Computed values

compound, symmetry, case, functional, remark, result, lab value
GaPdBa, P-6m2, -, DFT (r2SCAN), -, basal-plane ρλ 14.13 10⁻¹⁶ Ω m²; ρλ along the c-axis 18.09 10⁻¹⁶ Ω m², -
tetragonal silicon(IV) sulfide, I-42d, -, DFT (r2SCAN), -, isotropic shear modulus μ (Hill approximation) 22.15 GPa; E_VRH 53.46 GPa; elastic stiffness c11 59.79 GPa; elastic stiffness c12 -2.35 GPa; elastic stiffness c13 29.65 GPa; elastic stiffness c33 55.83 GPa, -
Sc2SSe2, Immm, -, DFT (PBEsol), -, formation energy from the elements -1.77 eV atom⁻¹, -
M'-yttrium orthotantalate, P2/c, "(100) plane strained biaxially by +2%, remaining dimensions unchanged", DFT (r2SCAN), without LO-TO splitting, highest-frequency Γ mode without LO–TO splitting 800 cm⁻¹, "unstrained YTaO4 (M' (modified monoclinic), P2/c): highest zone-centre phonon 818 cm⁻¹ (powder, Raman-active modes only, Raman spectroscopy)"
YInO2, R-3m, -, r2SCAN-L, -, mean atomic volume 16.8 A^3/atom, -
8H-carborundum, P6_3mc, -, HSE12s, -, computed direct band gap 3.912 eV, "SiC (3C, F-43m): smallest direct gap 6.0 eV (298 K)"
Cd6S5Se, R3m, -, hybrid DFT (HSE06), -, computed direct band gap 1.721 eV, -
NiCaF6, R-3, +4.5% strain applied along the [1-100] axis, OFR2, -, mean atomic volume 12.6 A^3/atom, -
TiLaBN, P4/nmm, -, DFT (PBEsol), -, bulk modulus B_0 129 GPa, -
Au4H4SeS3, Cm, -, rev-vdW-DF2, -, hole effective mass m_h* harmonically averaged over directions 0.397 mₑ, -
IrBaO2, Cmcm, -, mBEEF, doubtful: it includes the strain energy of another functional's geometry, formation energy from the elements -1.70 eV atom⁻¹, -
Ni2BaSi2N, I4/mmm, -, PBEsol+DMFT, -, largest long-lived d-shell local moment in the paramagnetic state 0.066 Bohr magnetons; max. instantaneous d moment 0.977 Bohr magnetons; QP mass enhancement 1.194, -
barium titanium oxide, R-3, -, r2SCAN+D3(BJ)-ATM, -, lowest ω_opt(Γ) (< 0 if imaginary) 112.0 cm⁻¹; average electronic part of the relative permittivity 4.538; zero-frequency electronic refractive index (directional average) 2.130; signed birefringence (n_ε − n_ω) -0.141, "BaTiO3 (P4mm): electronic permittivity 5.8 (from n squared), refractive index 2.368 (at 589.3 nm, 298 K, constant from 20 to 105 C); BaTiO3 (tetragonal, P4mm): size of the birefringence 0.055 (single crystal, 298 K, negative, n_c - n_a = -0.055)"
Pt6SiGe3, C2/m, -, r2SCAN+SOC, -, electronic density of states near the Fermi level (within about 0.2 eV) 0.369 states/eV per atom, -
Ni2LiIO6, R3, -, WC, -, computed direct band gap 1.083 eV, -
Al4GaPSb4, R3m, -, DFT (r2SCAN), without LO-TO splitting, highest-frequency Γ mode without LO–TO splitting 421 cm⁻¹, -
GaSc2Al2N5, C2, -, DFT (PBEsol), -, polycrystalline shear wave velocity 4.080 km/s; θ_D from the mean sound velocity 594.2 K, -
Hg2CdMgSe4, P3m1, -, Hartree-Fock, -, computed electronic band gap 6.66 eV, -
AlZn2MgCa, I-4m2, -, r2SCAN+D3(BJ), doubtful: it includes the strain energy of another functional's geometry, formation energy from the elements -0.23 eV atom⁻¹, -
CsOsF6, R-3m, -, DFT (PBEsol), -, magnetic moment per atom 0.38 μB/atom, -
Sr2Ca2Zn2P2BiSb, Cm, -, AM05, doubtful: it includes the strain energy of another functional's geometry, formation energy from the elements -0.84 eV atom⁻¹, -
CdAg2SiTe4, I-42m, -, r2SCAN+rVV10, -, mean atomic volume 31.0 A^3/atom, -
GaPtYSc, Amm2, -, DFT (PBEsol), without LO-TO splitting, highest-frequency Γ mode without LO–TO splitting 232 cm⁻¹, -
InFrSe2, R-3m, -, DFT (r2SCAN), -, hole effective mass m_h* harmonically averaged over directions 0.614 mₑ, -